- KIO2Cl2 (space group Cmcm): r²SCAN+rVV10 electron effective mass m_e* along the a direction 0.79 m0, m_e* along c 15 m0, b-axis electron effective mass 24 m0
- NbTa2Te2Se4 (space group P3m1, No. 156): r²SCAN+rVV10 DOS at E_F 0.44 per eV per atom
- Ga3AgY (space group I-4m2, No. 119): r2SCAN free-carrier plasma frequency 4.35 eV, RMS Fermi velocity 8.50 ×10⁵ m/s, resistivity–mean free path product (ρλ) 23.2 ×10⁻¹⁶ Ω m², smallest principal plasma frequency 3.34 eV, ω_p,max 4.77 eV, best-axis ρλ 20.4 ×10⁻¹⁶ Ω m²
- PtBi2O4 (space group P4/ncc, No. 130): r2SCAN EFG tensor eigenvalue V_zz for Bi -55.4 ×10²¹ V/m², bismuth electric field gradient (EFG) asymmetry parameter 0.60, modulus of the bismuth nuclear quadrupole coupling e²Qq/h 565 MHz, highest zero-field quadrupole resonance frequency of the Bi nuclei 91.4 MHz, EFG tensor eigenvalue V_zz for O -7.04 ×10²¹ V/m², oxygen electric field gradient (EFG) asymmetry parameter 0.45
- LiTlReCl6 (space group P-31c): r²SCAN+rVV10 theoretical smallest valence-to-conduction band separation at the same k-point 1.83 eV, theoretical band gap in the presence of spin-orbit coupling 1.59 eV
- InPd2Ti2 (space group P4/mbm, No. 127): r2SCAN optical reflectivity R at 450 nm 55 %, optical reflectivity R at 550 nm 58 %, optical reflectivity R at 633 nm 60 %, optical reflectivity R at 650 nm 60 %
- CoZr4S8 (space group C2/m): r2SCAN ΔH_f -1.64 eV/atom
- GaTlK2Br4 (space group P2/m, No. 10): r²SCAN+rVV10 mean Bader atomic volume of potassium 21.7 Å³, mean Bader atomic volume of thallium 32.5 Å³, mean Bader atomic volume of gallium 26.1 Å³, mean Bader atomic volume of bromine 42.9 Å³